First-principles data

formula; case; functional; remark; result
missing O atom near the interface of amorphous HfO2 with amorphous InGaZn4O7; mixed Ga/Hf/Zn coordination (1/1/1), 0.6 Å inside a-InGaZn4O7 from interface 1; HISS; "one site in one model; a metastable level in HSE06; the glass itself may hold the carrier; not converged with the cell's size; the same calculation in HSE06 missed its lab check"; transition level above valence band of amorphous InGaZn4O7 (+1/0) 3.15 eV
O vacancy with added H and F near the a-Al2O3/a-InGaZn4O7 interface; in the amorphous Al2O3, 0.2 Å away from interface 1; DFT (r2SCAN); "one site in one model; one charge is only metastable; the same calculation in HSE06 missed its lab check"; "transition level above valence band of amorphous InGaZn4O7 (+2/+1) 3.54 eV; transition level above valence band of amorphous InGaZn4O7 (+2/0) 1.86 eV"